Calculated properties

Q: What does HSE06 give for a Co substitutional on Au (Co_Au) in barium gold oxide (Ba5Au2O8) in I4/mmm (1-in-4 replacement) (remark: doubtful)?
A: The calculated maximum bandgap in the neighbourhood of the Fermi energy is 2.571 eV.

Q: What does HSEsol give for a (11-20)-oriented surface of Sr-Ir-Ni-Zn compound SrIrNiZn in R3m (film thickness 6.3 Å)?
A: The vacuum work function is 3.61 eV.

Task: estimate the PBEsol+SOC result for an Au substitutional on Mo (Au_Mo) (site 1 of 2) in β-MgMoO4 in C2/m (1-in-4 replacement) (remark: doubtful: the moment doesn't fit the electron count, so bands are partly filled on this k-mesh).
Answer: net spin magnetic moment per cell 2.898 Bohr magnetons, maximum local spin moment 0.601 Bohr magnetons and maximum absolute site-resolved orbital moment m_orb 0.025 Bohr magnetons

Task: estimate the HSE06 result for a (100) film of BaMgAsF (about 11 Å thick (on the ordered crystal's own axes), with Bi for the outermost As).
Answer: calculated smallest valence-to-conduction band gap at the same k-point 0.860 eV

Q: What does r2SCAN give for a (11-20)-oriented surface of Sr-Pd-Ni-Zn compound SrPdNiZn in R3m (film thickness 4.3 Å)?
A: The electronic DOS in a window of about ±0.2 eV centered on the Fermi energy is 0.584 states/eV per atom.

Task: estimate the EAM (force field) result for a (0001)-oriented surface of Ag-Cu-Al compound AgCu2Al4 in R-3m (film thickness 15.3 Å).
Answer: surface energy γ 0.90 J/m^2

Q: What does PBEsol give for an Au substitutional on Cu (Au_Cu) (site 1 of 2) in La-Cu-In compound LaCu6In6 in C2/m (1-in-12 replacement)?
A: The electronic DOS in a window of about ±0.4 eV centered on the Fermi energy is 0.274 states/eV per atom.

Task: estimate the r2SCAN result for Ti substituting for V in Rb2VMnF6 in Fm-3m (1 in 4).
Answer: net spin magnetic moment per cell 9 Bohr magnetons and maximum local spin moment 4.593 Bohr magnetons